DFT results

| formula | symmetry | system | method | softest optical mode frequency at q = 0 (negative if unstable) [cm⁻¹] |
|---|---|---|---|---|
| Ir₂Rh₂Cu | Cm | at 5 GPa | PET-OMAD-S (machine-learned potential) | 155.1 |